crystal & symmetry & system & method & remark & result \\
\hline
hexagonal Ru & P6$_3$/mmc & freestanding 1.17-nm-thick (10$\bar{1}$0)-oriented thin film, 10 atomic layers, both faces Ru-terminated and cut 0.78 Å above the next layer, with 8.7 Cl atoms/nm² adsorbed in an ordered layer on the top face & r²SCAN & magnetic here, unlike the bulk, perhaps spuriously & relaxed interlayer spacing (layers 1 and 2 from the top) 0.876 Å; relaxed interlayer spacing (layers 2 and 3 from the top) 1.492 Å; relaxed interlayer spacing (layers 3 and 4 from the top) 0.764 Å \\
tetragonal Ta$_2$Si & I4/mcm & freestanding 1.17-nm-thick (101)-oriented thin film, 18 atomic layers, both faces Ta-terminated and cut 0.34 Å above the next Si layer & r²SCAN & - & relaxed interlayer spacing (layers 1 and 2 from the top, negative as they have swapped) -0.084 Å; relaxed interlayer spacing (layers 2 and 3 from the top) 0.607 Å; relaxed interlayer spacing (layers 3 and 4 from the top) 1.142 Å \\